Within DD-PBE0 on HSE06 geometries, Cu_Sn in cassiterite (tin dioxide) (0 charge state, S = 3/2, near-C2v symmetry) (remark: the ground state is unsure) is found to have a net unpaired spin on all copper atoms combined of 1.09 electrons, a net unpaired spin on all oxygen atoms combined of 1.92 electrons and a net unpaired spin on all tin atoms combined of -0.01 electrons.

Within r²SCAN+rVV10, initially clean, unterminated 4H-SiC(11-20) after adsorbing 18.6 nm⁻² of Cl (1.07 nm² surface cell) (remark: a rebuilt layer, which a real surface needn't reach; from a provisional projection) is found to have an initial mean ICOHP of intact Si–C backbonds, surface Si later bonded to 1 added Cl of -7.50 eV and a mean ICOHP of remaining silicon–carbon back bonds after the modification at surface Si attached to 1 added Cl of -7.44 eV.